Within RPBE//rev-vdW-DF2, CH2OH adsorbed at Ru(10-15) with 1.2 nm⁻² of pre-adsorbed chd (1.69 nm² cell, chd: 1,3-cyclohexadiene) (remark: the same calculation in rev-vdW-DF2 missed its lab check on clean surfaces) is found to have a formation energy (against CH4(g), H2O(g) and H2(g)) of 1.47 eV.

InAs [F-43m] (in biaxial tension in (100), equal strains in the plane, free along its normal) was studied in RPBE, where its mean in-plane true stress (at 12% biaxial strain) equals 5.40 GPa, its mean in-plane true stress (at 14% biaxial strain) equals 5.95 GPa, its mean in-plane true stress (at 16% biaxial strain) equals 6.45 GPa, its mean in-plane true stress (at 18% biaxial strain) equals 6.90 GPa, its mean in-plane true stress (at 20% biaxial strain) equals 7.16 GPa and its mean in-plane true stress (at 21% biaxial strain) equals 7.08 GPa.